DFT results

crystal & symmetry & method & result \\
\hline
Na4SI2 & I4/mmm & HSEsol & atomic volume 32 A^3/atom \\
CoReO4Cl & R3m & r2SCAN & atomic volume 19 A^3/atom \\
KLiYF5 & P21/c & HSE06 & theoretical bandgap energy 9.6 eV \\
Cs10Cu2Te2Se5 & P-3m1 & PBE & formation energy per atom -0.9 eV/atom \\